gas-phase adduct of NbCl5 with CH3SH preceding protonolysis to Nb(CH3S)Cl4 and HCl, S = 0
functional: ωB97X-D3(BJ)
Nb-Cl distance (bond that the reaction breaks): 2.32 Å
Nb-Cl Mayer bond order (bond that the reaction breaks): 1.08
H-S distance (bond that the reaction breaks): 1.34 Å
H-S Mayer bond order (bond that the reaction breaks): 0.94
Nb-S distance (bond that the reaction forms): 2.70 Å
Nb-S Mayer bond order (bond that the reaction forms): 0.54

vapor-phase conversion of Nb(CH3)3Cl2 and Zn(C2H5)2 into Nb(C2H5)(CH3)3Cl and Zn(C2H5)Cl by exchange of ligands
functional: ωB97X-D3(BJ)
Nb-Cl distance (reacting bond in the first reactant): 2.32 Å
Nb-Cl Mayer bond order (reacting bond in the first reactant): 1.15
Hirshfeld charge on the Nb in the first reactant: 0.79 e
Zn-C distance (reacting bond in the second reactant): 1.96 Å
Zn-C Mayer bond order (reacting bond in the second reactant): 0.97
Hirshfeld charge on the Zn in the second reactant: 0.48 e